First-principles data

Task: estimate the r²SCAN result for CuF48Sn7Ti8 (P4/mmm).
Answer: mean atomic volume 18.8 Å³ per atom

Task: estimate the r²SCAN result for O7PbSm2Zr (Pmm2).
Answer: mean atomic volume 13.9 Å³ per atom

Task: estimate the r²SCAN result for CuGePt14 (C2/m) (no spin).
Answer: mean atomic volume 15.1 Å³ per atom

Q: What does r²SCAN+rVV10 give for NaLi7Zn4Ge4Se8S8 (P1)?
A: The mean atomic volume is 21.8 Å³ per atom.